DFT results

| Formula | Space group | measured | Functional | Result |
|---|---|---|---|---|
| GaNiSm | Pnma | - | r2SCAN | mass density 8.36 g/cc; energy relative to competing phases -16 meV/atom; total density of states (TDOS) at EF 0.59 per eV per atom |
| Tb2NiSi | Amm2 | - | r2SCAN | mass density 7.86 g/cc; energy relative to competing phases 45 meV/atom; total density of states (TDOS) at EF 0.61 per eV per atom |
| AgHf44B90 | Cmmm | - | r2SCAN | mass density 11.10 g/cc; energy relative to competing phases 21 meV/atom; cohesion energy 7.25 eV atom⁻¹; total density of states (TDOS) at EF 0.07 per eV per atom |
| fluorite-type SrF2 | - | density 4.2 g/cm³ | r²SCAN+U+rVV10 | mass density 4.36 g/cc |
| cuprite (Cu2O) | - | density 6 g/cm³ (cubic, 298 K) | r²SCAN+U | mass density 6.12 g/cc; energy relative to competing phases -25 meV/atom |
| Al6MnSi2 | P-62m | - | r2SCAN | mass density 3.27 g/cc; energy relative to competing phases 142 meV/atom; cohesion energy 3.76 eV atom⁻¹; total density of states (TDOS) at EF 0.28 per eV per atom |
| Ir2S7 | P21/m | - | r²SCAN+rVV10 | mass density 5.75 g/cc; energy relative to competing phases -3 meV/atom; cohesion energy 4.46 eV atom⁻¹ |
| BeHgTe2 | I-42d | - | r2SCAN | mass density 6.85 g/cc; energy relative to competing phases 19 meV/atom; cohesion energy 2.51 eV atom⁻¹ |
| Ti6N | P-31m | - | r2SCAN | mass density 4.65 g/cc; cohesion energy 5.30 eV atom⁻¹; total density of states (TDOS) at EF 0.753 per eV per atom |
| Pb3TiO5 | P1 | - | r2SCAN | mass density 7.38 g/cc; energy relative to competing phases 136 meV/atom; cohesion energy 4.87 eV atom⁻¹ |
| pyrite-type PtP2 | - | density 9.01 g/cm³ (298 K) | r²SCAN+rVV10 | mass density 9.16 g/cc; energy relative to competing phases -362 meV/atom; cohesion energy 5.20 eV atom⁻¹ |
| Ta3YN6 | Pnma | - | r2SCAN | mass density 9.74 g/cc; energy relative to competing phases 30 meV/atom; cohesion energy 7.08 eV atom⁻¹ |